We ran PBE on monoclinic ruthenium iridium oxide Ru₃IrO₈ [C2/m, #12] (+1.5% (001) biaxial strain) and found that its mean density of states in a window of roughly ±0.4 eV centred on EF is 0.556 states/eV per atom. When orthorhombic FePdPt₂ intermetallic [Pmmm, #47] is calculated with PBEsol, the mean density of states in a window of roughly ±0.4 eV centred on EF is 1.006 states/eV per atom and the maximum spin magnetic moment on a single atom is 3.223 μ_B. When tetragonal chromium mononitride [I4/mmm, #139] (+1.2% (001) biaxial strain) is calculated with PW91 (remark: doubtful), the mean density of states in a window of roughly ±0.4 eV centred on EF is 0.539 states/eV per atom. When Mn5Si3-type pentatantalum trisilicide is calculated with PBEsol, the mean density of states in a window of roughly ±0.4 eV centred on EF is 0.618 states/eV per atom and the relative energy E_rel (reference: Fmmm structure) is 111.7 meV atom⁻¹. We ran PBE on trigonal Sn₄C₉Si₃ [P3m1, #156] (pressurized to 4 GPa) and found that its mean density of states in a window of roughly ±0.4 eV centred on EF is 0.170 states/eV per atom. We ran PBEsol on orthorhombic ordered Hf₀.₂₅Zr₀.₂₅Ti₀.₅Se₂ [Pmm2, #25] (remark: doubtful: the average over energy may be far from the value at the Fermi level itself, and can even change the other way) and found that its mean density of states in a window of roughly ±0.4 eV centred on EF is 0.344 states/eV per atom. We ran PBE+rVV10L on Sr3CrN3 [P63/m] and found that its mean density of states in a window of roughly ±0.4 eV centred on EF is 0.272 states/eV per atom. When trigonal gold copper antimonide Au₃Cu₅Sb₈ [P-3m1, #164] (+2% (0001) biaxial strain) is calculated with PBEsol, the mean density of states in a window of roughly ±0.4 eV centred on EF is 0.429 states/eV per atom, the ΔE vs. the undeformed cell is 7.215 meV atom⁻¹ and the average in-plane normal stress (+ tensile, − compressive) is 3.014 GPa. When monoclinic zirconium molybdenum silicide ZrMoSi₄ [P2, #3] (-0.8% (010) biaxial strain) is calculated with r²SCAN, the mean density of states in a window of roughly ±0.4 eV centred on EF is 0.268 states/eV per atom, the ΔE vs. the undeformed cell is 2.290 meV atom⁻¹ and the average in-plane normal stress (+ tensile, − compressive) is -3.096 GPa. When trigonal Ni₄Au₃Ag₂Sn₃ intermetallic [P-3m1, #164] is calculated with PBEsol, the mean density of states in a window of roughly ±0.4 eV centred on EF is 0.495 states/eV per atom. When monoclinic ordered Hf₀.₂₅Ti₀.₇₅Si [Pm, #6] (shear strain of +1.5% between the [100] and [010] directions) is calculated with r²SCAN, the mean density of states in a window of roughly ±0.4 eV centred on EF is 0.350 states/eV per atom, the ΔE vs. the undeformed cell is 1.641 meV atom⁻¹ and the τ_shear is 2.287 GPa. We ran r2SCAN+rVV10 on Ru₂Hg₂O₇ pyrochlore and found that its mean density of states in a window of roughly ±0.4 eV centred on EF is 0.657 states/eV per atom. When rhombohedral potassium chromium platinum fluoride K₄CrPtF₁₂ [R-3m, #166] (+1% (0001) biaxial strain) is calculated with r²SCAN (remark: doubtful), the mean density of states in a window of roughly ±0.4 eV centred on EF is 0.208 states/eV per atom and the spin polarization P close to the Fermi level is 89.91 %. We ran PBE+D3 on rock-salt indium(III) nitride [Fm-3m, #225] (rock-salt (B1) input geometry) and found that its mean density of states in a window of roughly ±0.4 eV centred on EF is 0.043 states/eV per atom. When C14 TiMn₂ is calculated with LDA, the mean density of states in a window of roughly ±0.4 eV centred on EF is 1.286 states/eV per atom. We ran PBEsol on monoclinic Ga₄Al₂Sb₂PN₃ [Pm, #6] (under uniaxial strain of +2.4% in the [001] direction) and found that its mean density of states in a window of roughly ±0.4 eV centred on EF is 0.224 states/eV per atom and its σ (uniaxial, tension positive) is 2.851 GPa.